Simulation summary

Task: estimate the rVV10 result for C₁₂H₁₀Cl₂HgN₂O₄ (P-1, no. 2) (at 2 GPa).
Answer: electron effective mass 3.17 m_0

Task: estimate the DFT (r2SCAN) result for CaSn2S3 (P-3m1).
Answer: electron effective mass 0.24 m_0